Calculated properties

Ge dangling bond back-bonded to three Ge atoms near the SiO2/Ge(001) interface, 1.1 Å into the Ge from interface 2, total charge +1, reaction: Ge-H → bare Ge + H in a nearby bond | HSE06 + transition-state theory with a kT/h prefactor (remark: one path at one site in one model; the products have a lower arrangement; a carrier stays in the bands, so the reacting atoms have another charge; not checked against measurements) | log10 of the backward rate constant in s⁻¹, including ZPE correction, at 125 °C 6.4 | log10 of the backward rate constant in s⁻¹, including ZPE correction, at 400 °C 9.3
ordinary near-interfacial Si–Si bond in a SiO2-on-Si0.5Ge0.5(001) stack (Si0.5Ge0.5 strained to a∥ = a_Si), 1.6 Å into the Si0.5Ge0.5 from interface 1, total charge 0, reaction: Si-Si + NH3 → Si-NH2 + H-Si | r2SCAN+rVV10 + transition-state theory with a kT/h prefactor (remark: one path at one site in one model; an end point may not be fully relaxed; not checked against measurements) | log10 of the backward rate constant in s⁻¹, including ZPE correction, at 125 °C -7.8 | log10 of the backward rate constant in s⁻¹, including ZPE correction, at 400 °C 0.9
SiO2 on Si0.75Ge0.25(001) strained to Si, Si dangling bond (backed by two Si and one Ge, a model of the Pb1 centre) near the interface, 1.0 Å into the Si0.75Ge0.25 from interface 1, total charge 0, reaction: Si-H + NH3 → Si-NH2 + H2 | HISS + transition-state theory with a kT/h prefactor (remark: one path at one site in one model; the bonds that change differ from those named; an end point may not be fully relaxed; not checked against measurements) | log10 of the backward rate constant in s⁻¹, including ZPE correction, at 125 °C -11.9 | log10 of the backward rate constant in s⁻¹, including ZPE correction, at 400 °C -1.5
O vacancy near the interface of HfO2/SiO2 on Si(110), 0.9 Å into the amorphous HfO2 from interface 2, the first interface of SiO2 with HfO2, total charge +1, reaction: H in the O vacancy → the vacancy + H on a nearby anion | r2SCAN + transition-state theory with a kT/h prefactor (remark: one path at one site in one model; the products have a lower arrangement; not checked against measurements) | log10 of the backward rate constant in s⁻¹, including ZPE correction, at 125 °C -1.4 | log10 of the backward rate constant in s⁻¹, including ZPE correction, at 400 °C 4.7
Ga dangling bond back-bonded to three N atoms near the Al2O3/Al0.25Ga0.75N(0001) interface, 0.9 Å into the Al0.25Ga0.75N from interface 1, the Ga face, (0001), of Al0.25Ga0.75N against Al2O3, total charge 0, reaction: Ga-H + NH3 → Ga-NH2 + H2 | HSE06 + transition-state theory with a kT/h prefactor (remark: one path at one site in one model; an end point may not be fully relaxed; not checked against measurements) | log10 of the backward rate constant in s⁻¹, including ZPE correction, at 125 °C 5.6 | log10 of the backward rate constant in s⁻¹, including ZPE correction, at 400 °C 8.8
vacant O site near the boundary between non-crystalline Hf0.5Zr0.5O2 and non-crystalline SiO2, 1.2 Å into the amorphous Hf0.5Zr0.5O2 from interface 1, total charge 0, reaction: the O vacancy + H2 → 2 H on its cations | HSE06 + transition-state theory with a kT/h prefactor (remark: one path at one site in one model; may include a change elsewhere in the stack; not checked against measurements) | log10 of the backward rate constant in s⁻¹, including ZPE correction, at 125 °C -11.3 | log10 of the backward rate constant in s⁻¹, including ZPE correction, at 400 °C -1.2
V_O near the interface of amorphous SiO2 deposited on monolayer MoS2, 8.0 Å into the amorphous SiO2 from interface 1, total charge +1, reaction: Si-H-Si → Si-Si + H on a nearby anion | r2SCAN+rVV10 + transition-state theory with a kT/h prefactor (remark: one path at one site in one model; may include a change elsewhere in the stack; the products have a lower arrangement; not checked against measurements) | log10 of the backward rate constant in s⁻¹, including ZPE correction, at 125 °C -4.8 | log10 of the backward rate constant in s⁻¹, including ZPE correction, at 400 °C 2.7